Formula & Symmetry & Case & Method & Unit-cell edge length a [Å] & Cell length c [Å] & Volumetric mass density [g/cm3] & Nearest-neighbor distance averaged over all atoms [Å] & Minimum first-shell distance around Sn [Å] & Distance from tin to the furthest atom in its first coordination sphere [Å] \\
\hline
tetragonal Ba₂ZrSnO₆ & P4/mmm & under an applied pressure of 3 GPa & PBE & 5.900 & 4.202 & 6.591 & 2.259 & 2.079 & 2.101 \\